Crystal, Space group, System, Method, Result
VNbP2S6, #5, -, DFT (r2SCAN), magnetic moment 0.00 μ_B/atom
SiS, #63, -, r2SCAN+rVV10, volume per atom 22.2 Å³/atom
In6Ba8O17, #12, -, G0W0@r2SCAN, minimum direct gap from r²SCAN-based G₀W₀ 2.06 eV; difference between the direct and fundamental band gaps (G0W0 from r2SCAN) 0.00 eV
HfSr2S4, #55, -, r2SCAN+rVV10, density 4.64 g/cm3; formation energy ΔEcp relative to the most competing phases 30 meV per atom; E_coh per atom 5.47 eV per atom
TiAlN, #160, -, DFT (r2SCAN), density 3.93 g/cm3; formation energy ΔEcp relative to the most competing phases 151 meV per atom; E_coh per atom 5.61 eV per atom; DOS at EF 0.47 per eV per atom
HgLi2SiTe4, #121, -, G0W0@r2SCAN (with r2SCAN's spin-orbit coupling added), calculated G0W0+SOC direct band gap 1.72 eV; smallest vertical gap minus band gap by single-shot GW including spin-orbit effects 0.00 eV
GaAuSr2S4, #15, spin polarization neglected, DFT (r2SCAN), volume per atom 25.1 Å³/atom
cristobalite-type BAsO4, #82, (112) facet, DFT (r2SCAN), E_surf 0.78 J/m²
Ni2WV, #2, -, DFT (r2SCAN), magnetic moment 0.00 μ_B/atom
Ga2CuSi2, #13, -, DFT (r2SCAN), density 4.89 g/cm3; formation energy ΔEcp relative to the most competing phases 46 meV per atom; E_coh per atom 3.80 eV per atom; DOS at EF 0.20 per eV per atom
Ni3Fe2MgSb3, #156, -, r2SCAN+DMFT at 600 K with a fixed double counting, magnetic-ion contribution to the states at the poorer edge of the DMFT gap (0 if there is no gap or a wide band sets it) 0.00 %; site-averaged persistent magnetic moment μ_Fe in DMFT 2.64 μB
NiFeSbAs, #31, -, DFT (r2SCAN), magnetic moment 0.44 μ_B/atom